Calculations on In_3 cluster on monolayer WSe2 (most stable configuration found, no reaction with the surface) with PBEsol (remark: the same calculation in r2SCAN+rVV10 missed its lab check) yield an E_b/n relative to isolated adatoms (positive = attractive) of 0.50 eV, an energy required to detach a single atom from the cluster onto the bare surface as an isolated adatom of 0.93 eV and an average energy per atom needed to remove all atoms of the cluster from the surface to vacuum as free atoms of 1.47 eV. With PBE0-D3(BJ), we obtain for the gas-phase reaction Ge(NMe2)4 + HF → GeF(NMe2)3 + HNMe2 an imaginary frequency of the transition state (absolute value) of 159 1/cm, a F-H distance of the breaking bond at the TS of 1.416 Å, a Ge-N distance of the breaking bond at the TS of 2.021 Å, a N-H distance of the forming bond at the TS of 1.079 Å and a Ge-F distance of the forming bond at the TS of 2.341 Å. With HSE06 (partly with r²SCAN force constants) + T-matrix and Boltzmann transport, we obtain for Ti substituting for Si in 3C-silicon carbide in F-43m (zero net charge) (remark: the same calculation in r2SCAN missed its lab check; may not be converged in the phonon mesh; from a small supercell, whose images affect the defect strongly) a lattice thermal conductivity (LTC) with 1 × 10^17 defects/cm^3 at T = 300 K of 540 W m-1 K-1, a κ_lat(300 K) at a defect concentration of 1×10¹⁸ cm⁻³ of 530 W m-1 K-1, a phonon thermal conductivity at 300 K and a defect density of 1 × 10¹⁹ cm⁻³ of 463 W m-1 K-1, a κ_L at 300 K with 1 × 10²⁰ defects/cm³ of 291 W m-1 K-1 and a lattice part of the thermal conductivity at 300 K with 1 × 10²¹ defects per cm³ of 133 W m-1 K-1. With HSE06//r²SCAN+rVV10, we obtain for fluorinated anatase TiO2(101), with 5.2 terminal F and 5.2 bridging F per nm² (remark: a thin slab's edges, which may be those of its other face) an energy of the top of the valence band relative to the vacuum level of -10.46 eV and an absolute CBM position (vacuum level at 0) of -6.49 eV. Calculations on gaseous NO⁺ (singlet, cation of: nitric oxide) with ωB97X-D3(BJ) yield a ZPVE of 0.157 eV and a vibrational wavenumber in the harmonic approximation of 2528 1/cm. With HSE06, we obtain for interstitial N in monoclinic hafnia (total magnetization (μB): 1 for q = 0, 0 for q = -1) (remark: such values missed their lab check) a FWHM at 0 K of the luminescence from electron capture by a centre of charge 0 of 0.54 eV. With r²SCAN+rVV10, we obtain for Pca2₁ HfO2 with 6.25% Si on the cation sites (epitaxially strained to the (001) plane of the polar phase at 0% biaxial strain, in its own lowest-energy orientation, single Hf30Si2O64 SQS) a cell volume per cation of 32.96 Å^3 and a σ_∥ (mean in-plane stress, tensile positive) of 0.1 GPa. With r²SCAN+rVV10, we obtain for a C atom (bonded to H and 2 C) of intact adsorbed acetylacetone (enol) on clean Ge(100)-p(2×2) with buckled dimers (areal coverage of 0.78 per square nanometer) a C–H bond length of 1.08 Å, a minimum bond distance r_min(C–C) of 1.35 Å, a maximum C–C bond length of 1.49 Å and a height relative to the topmost heavy atom of the surface before adsorption of 2.2 Å. Calculations on the pure edge threading dislocation with b = 1/3⟨11-20⟩ in indium(III) nitride in P63mc (Burgers vector 1/3⟨11-20⟩, line along [0001], glide plane (1-100), core structure: 4 ring, dipole array with cores 20 Å apart) with r2SCAN (remark: this method missed its lab check; the cell has little or no gap, so it may not be converged) yield a relative core energy ΔE_core (vs the r2SCAN ground-state core) of 0.014 eV/Å. Calculations on an O atom (neighbours In at 2.11 Å (which has 6 O), In at 2.12 Å (4 O), Zn at 2.13 Å (4 O), In at 2.28 Å (3 O); 3.35 Å from the defect) at an O vacancy (charge 0; the missing O was bonded to 3 In; nearest metals In at 1.3 Å, In at 1.9 Å, In at 2.5 Å, In at 3.6 Å and In at 3.6 Å) in amorphous InGaZnO_x (In/Ga/Zn molar ratio 10/1/1) with LAK with a full core hole on r²SCAN geometries (remark: such values missed their lab check; a learned potential made the glass; includes a lasting rearrangement of the glass) yield a defect-induced shift of the same atom's O K-edge onset of 0.25 eV and an O K-edge absorption centroid shift relative to the same atom without the defect of -0.18 eV. With optB88-vdW//rev-vdW-DF2, we obtain for the dissociation of adsorbed SiCH3 into adsorbed CH3 and Si on Ru(0001) (remark: not checked against measurements) a reaction energy with each species adsorbed separately of 0.40 eV. Calculations on gaseous SnCl3(OEt) (name: trichloro(ethoxo)tin) with ωB97M-V//ωB97X-D3(BJ) yield a ΔE for anion relaxation from the neutral equilibrium structure of -1.36 eV. With RPBE on r²SCAN geometries, we obtain for Ti solute in rhenium in P63/mmc (remark: the same calculation in r2SCAN missed its lab check on differences between solutes) an activation energy for vacancy-mediated diffusion at equilibrium, referenced to the most stable site of 4.48 eV. Calculations on tetragonal (P42/nmc) Hf0.25Zr0.75O2 doped with 6.25 at.% Ge (cation basis) (cell and ions relaxed to zero stress, single Zr23Hf7Ge2O64 SQS cell) with PBEsol (remark: the same calculation in r2SCAN+rVV10 missed its lab check) yield a ΔE relative to the polar Pca2_1 phase of -5.2 meV per formula unit. Calculations on CH3CCHCCH2 adsorbed on Co/Si-terminated CoSi(100) with rev-vdW-DF2 yield a net adsorbate charge (Bader partitioning of the electron density) of -1.76 e, a ΔWF on adsorption, 1.17 nm² per adsorbate of -0.53 eV and a highest-frequency harmonic mode of the adsorbate of 2988 1/cm. With PBE0-D3(BJ)//ωB97X-D3(BJ), we obtain for gaseous AsClBr (name: bromochloroarsenic) (remark: not checked against measurements) a VIE of 8.64 eV, an AIE of 8.54 eV and a VEA of 1.53 eV. With PBEsol on r²SCAN+rVV10 geometries, we obtain for a shorted capacitor of wurtzite AlN (0001) between Al-ended CoAl(001) electrodes (8 cation planes thick, CsCl-type CoAl strained to fit the film, abrupt single-domain model) (remark: the same calculation in r2SCAN+rVV10 missed its lab check; includes any change in the interface's bonding) a switching-induced shift of the electron injection barrier (P away from minus toward the electrode) of -1.04 eV. With HSE06, we obtain for Co substituting for W in free-standing monolayer 2H-WS2 (remark: such sites, shapes and spins missed their lab check) a M_tot (spin only, q = -1) of 4 μB, a nearest-neighbor Co–S distance in charge state -1 of 2.42 Å, a Co Bader charge, charge state -1 of 0.92 e, a M_tot (spin only, q = -2) of 5 μB, a nearest-neighbor Co–S distance in charge state -2 of 2.41 Å and a Co Bader charge, charge state -2 of 0.96 e. With LDA, we obtain for wurtzite ZnO:Na (4.17% of cation sites) with compensating O vacancies (2.08% of O sites) (cell and ions relaxed to zero stress, single Zn46Na2O47 SQS cell) (remark: not checked against measurements) a thickness-extensional coupling factor squared, k_t² of 8.3 %. With r2SCAN, we obtain for the N dopant at the O site of amorphous In-Zn-O with cation ratio In:Zn = 5:1 (averaged over sites) (remark: a learned potential made the glass; not checked against measurements, and a related check on crystals missed) a (+1/−1) defect level above the top of the valence band of 0.87 eV. Calculations on gaseous AsH2Cl (name: chloroarsine) with binary-encounter-Bethe (BEB) theory on Hartree-Fock orbitals with an ωB97M-V threshold (remark: not checked against measurements) yield an electron collisional ionisation rate coefficient in a Maxwellian plasma with kT_e = 2 eV of 2e-16 m³/s, an electron collisional ionisation rate coefficient in a Maxwellian plasma with kT_e = 3 eV of 1.7e-15 m³/s, an electron collisional ionisation rate coefficient in a Maxwellian plasma with kT_e = 5 eV of 1.2e-14 m³/s and an electron collisional ionisation rate coefficient in a Maxwellian plasma with kT_e = 10 eV of 5.9e-14 m³/s. Calculations on the reaction Si-C + H2 → Si-H + H-C of one molecule with one Si-C bond in a-SiC:H with 42 at.% H (modeled as Si40C44H60) (at one 1.89 Å bond picked as typical, with the attacked Si bonded to 4 C, and the leaving C to 2 H and 2 Si at angles of 105°, 107° and 115° to the bond, in the product) with r²SCAN+rVV10 (remark: the glass is a bond-switching model) yield a distance between the attacked Si and the leaving C of 3.36 Å, a r(Si_attacked–H_mol) for the molecule's attacking atom of 1.49 Å, a distance between the attacking H of the molecule and the transferred H of 4.26 Å and a C(leaving)–H(transferred) distance of 1.09 Å. With DD-r²SCAN, we obtain for C substituting for N in aluminum nitride (total magnetization (μB): 2 for q = +1, 1 for q = 0) (remark: from an extrapolated curve; such barriers missed their lab check, and real ones can be far lower) a ΔE_b for hole capture, q = 0 (classical, from potential energy curves along the configuration coordinate) of 0.06 eV. Calculations on the reaction [C5H9O2]* + HfCp(NMe2)3 → NMe2* + [C5H9O2]Hf(C5H5)(NMe2)2 (HfCp(NMe2)3 = (cyclopentadienyl)tris(dimethylamido)hafnium) at a full inhibitor layer of pivalic acid (bound by tBuCOOH + NH2* → C5H9O2* + NH3; 3.4 per nm²), less one molecule per cell, on amorphous Si3N4 with 4.3 NH2 and 4.3 NH per nm² (1.16 nm² cell, gas at 10 Pa) with transition-state theory on HSE06-D3(BJ)//r²SCAN+rVV10 (remark: not checked against measurements; from a constrained structure, not a true saddle; its edge-sharing tetrahedra may be unusually reactive; one patch of a glass that a learned potential made; the final products' energy is unknown; the slab has a lower form; with estimated vibrations) yield a log10 of the net rate per site in s⁻¹ at 150 °C, ignoring competing reactions of -50.5, a log10 of the net rate per site in s⁻¹ at 250 °C, ignoring competing reactions of -41.7 and a log10 of the net rate per site in s⁻¹ at 350 °C, ignoring competing reactions of -35.7.